orthorhombic HfMnAl (space group Imma)
functional: DFT-r2SCAN
average volume per atom: 16.7 Å³ per atom

triclinic Y<sub>3</sub>AuS<sub>6</sub> (space group P-1)
functional: DFT-r2SCAN
average volume per atom: 23.1 Å³ per atom

tetragonal NaLa<sub>5</sub>S<sub>8</sub> (space group I-4)
functional: DFT-r2SCAN
average volume per atom: 24.0 Å³ per atom

rhombohedral Sc<sub>5</sub>In<sub>2</sub> (space group R-3m)
functional: DFT-r2SCAN
average volume per atom: 23.2 Å³ per atom

HfAgZn (space group P4/nmm)
functional: DFT-r2SCAN
average volume per atom: 17.8 Å³ per atom

orthorhombic SrY<sub>3</sub>Se<sub>4</sub> (space group Cmmm)
functional: r²SCAN+rVV10
average volume per atom: 24.9 Å³ per atom

Pd5AlSn (space group P4/mmm)
functional: DFT-r2SCAN
average volume per atom: 16.1 Å³ per atom

monoclinic Ca<sub>3</sub>AuSi<sub>2</sub> (space group P2<sub>1</sub>/c)
functional: DFT-r2SCAN
average volume per atom: 25.2 Å³ per atom